| crystal | system | method | remark | result |
|---|---|---|---|---|
| Si (Fd-3m) with Sb on 1.56% of the Si sites (7.7×10²⁰ cm⁻³) | periodic array of neutral dopants, at the undoped r2SCAN lattice | DFT-r2SCAN | - | average linear lattice strain if the cell were allowed to relax 0.247 %; dopant-induced linear strain normalized to dopant density 3.19 Å³ |
| heavily germanium-doped 3C-SiC (F-43m, doping concentration 1.8×10²¹ cm⁻³, 3.7% C-site substitution) | periodic charge-neutral doping, pristine r2SCAN lattice constants | DFT-r2SCAN | not checked against measurements | average linear lattice strain if the cell were allowed to relax 1.037 %; dopant-induced linear strain normalized to dopant density 5.79 Å³; computed lattice-strain contribution to the doping-induced band gap change 0.020 eV |
| Fd-3m Si_(1−x)B_x with x = 1.56% (7.7×10²⁰ substitutional B atoms per cm³) | periodic charge-neutral doping, pristine r2SCAN lattice constants | DFT-r2SCAN | - | average linear lattice strain if the cell were allowed to relax -0.457 %; dopant-induced linear strain normalized to dopant density -5.91 Å³ |
| SiGe (F-43m) with Tl on 3.12% of the Ge sites (7.3×10²⁰ cm⁻³) | ordered alloy, periodic array of neutral dopants, at the undoped r2SCAN lattice | DFT-r2SCAN | not checked against measurements | average linear lattice strain if the cell were allowed to relax 0.282 %; dopant-induced linear strain normalized to dopant density 3.85 Å³; computed lattice-strain contribution to the doping-induced band gap change 0.013 eV |
| P42/mnm phase of SnO₂ containing 1.7×10²¹ phosphorus atoms per cm³ in place of 6.25% of its tin atoms | periodic charge-neutral doping, pristine r2SCAN lattice constants | DFT-r2SCAN | not checked against measurements | average linear lattice strain if the cell were allowed to relax -0.478 %; stress-free strain along c -0.647 %; relative linear expansion perpendicular to c expected on cell optimization -0.393 %; dopant-induced linear strain normalized to dopant density -2.77 Å³; computed lattice-strain contribution to the doping-induced band gap change 0.173 eV |
| GaAs (F-43m) with Cd on 1.56% of the Ga sites (3.4×10²⁰ cm⁻³) | periodic array of neutral dopants, at the undoped r2SCAN lattice | DFT-r2SCAN | - | average linear lattice strain if the cell were allowed to relax 0.104 %; dopant-induced linear strain normalized to dopant density 3.04 Å³ |
| V-substituted 2H-MoSe₂ (P63/mmc, 3.12% of Mo replaced, N_V = 5.0×10²⁰ cm⁻³) | regular array of neutral impurities in a bulk layered crystal clamped at its undoped r2SCAN+rVV10 lattice | r²SCAN+rVV10 | not checked against measurements; rough, as the carriers share unlike valleys | average linear lattice strain if the cell were allowed to relax -0.126 %; stress-free strain along c -0.624 %; relative linear expansion perpendicular to c expected on cell optimization 0.123 %; dopant-induced linear strain normalized to dopant density -2.49 Å³; computed lattice-strain contribution to the doping-induced band gap change -0.033 eV |
| Si3Ge (P-4m2) with C on 2.08% of the Ge sites (2.5×10²⁰ cm⁻³) | ordered alloy, periodic array of neutral dopants, at the undoped r2SCAN lattice | DFT-r2SCAN | not checked against measurements | average linear lattice strain if the cell were allowed to relax -0.234 %; stress-free strain along c -0.252 %; relative linear expansion perpendicular to c expected on cell optimization -0.225 %; dopant-induced linear strain normalized to dopant density -9.30 Å³; computed lattice-strain contribution to the doping-induced band gap change -0.014 eV |